First-principles data

Crystal	System	Theory	Remark	Result
a free-standing (011) film of 12 cation layers cut from polar orthorhombic (Pca21) HfO2	polar axis c, bare	r2SCAN+rVV10	the same calculation in HSE06 missed its lab check; it may have no barrier to the lower form; only metastable; the k-mesh can miss a band edge	depth of the bulk valence band maximum below the vacuum level of the positive polar face 5.19 eV; bulk-referenced ionization potential of the negatively polarized surface 8.22 eV
unsupported (001) nanosheet comprising 4 cationic layers of orthorhombic Pca21-ZrO₂	polar axis c, 1×2 cell, with 1 × (O²⁻ added on the positive face and O²⁻ taken off on the negative face) per 53 Å² cell	r2SCAN+rVV10	the same calculation in HSE06 missed its lab check; it may have no barrier to the lower form; only metastable; the k-mesh can miss a band edge	depth of the bulk valence band maximum below the vacuum level of the positive polar face 7.06 eV; bulk-referenced ionization potential of the negatively polarized surface 7.92 eV
unsupported (111) nanosheet comprising 5 cationic layers of orthorhombic Pca21-Hf₀.₅Zr₀.₅O₂	polar axis c, Hf and Zr in alternate planes, with 1 × (3 O replaced by 2 N) on each face per 45 Å² cell	r2SCAN+rVV10	not checked against measurements; the k-mesh can miss a band edge	IE (positive polar face) 4.79 eV; ionisation energy I of the surface with negative bound charge 6.08 eV; electron affinity χ of the positively poled surface 2.03 eV; EA of the negatively polarized surface 3.32 eV; calculated band-gap energy (counting any surface states) 2.8 eV